{"formula": "CuAlGe2P4", "sg": "Pc", "xc": "HSE", "computed band gap [eV]": 1.4}
{"formula": "Ba7MgIr8F48", "sg": "P-1", "xc": "HSE", "computed band gap [eV]": 2.0}
{"formula": "andalusite-type Al2GeO5", "xc": "HSE", "computed band gap [eV]": 5.7}
{"formula": "Sc4Se3SCl4", "sg": "Pm", "xc": "DD-RSH-CAM with spin-orbit coupling", "computed band gap [eV]": 3.9}
{"formula": "ordered AlGe0.5Si0.5SbO6", "sg": "Cmm2", "xc": "HSE", "computed band gap [eV]": 4.3}
{"formula": "HfTi2N3", "sg": "I4/mmm", "xc": "r²SCAN", "computed band gap [eV]": 0.0}
{"formula": "Ti2BO", "sg": "Pmmm", "xc": "r²SCAN", "computed band gap [eV]": 0.0}
{"formula": "Rb5Ti3ON5", "sg": "Ima2", "xc": "r2SCANh", "computed band gap [eV]": 3.0}
{"formula": "ordered W0.5Mo0.5Te2", "sg": "Pm", "xc": "HSE", "computed band gap [eV]": 1.2}
{"formula": "Li2PbS2", "sg": "P-3m1", "xc": "an optimally tuned hybrid with spin-orbit coupling", "computed band gap [eV]": 2.5}
{"formula": "Na4Ag2VCl8", "sg": "I4/mmm", "xc": "HSE", "computed band gap [eV]": 2.8}
{"formula": "TaRuSb", "sg": "F-43m", "xc": "r2SCAN+rVV10", "computed band gap [eV]": 0.9}